{"formula": "barium lead zirconium oxide (Ba2PbZr3O9)", "sg": "C2", "xc": "HSE06", "mean atomic volume [Å³/atom]": 14.7}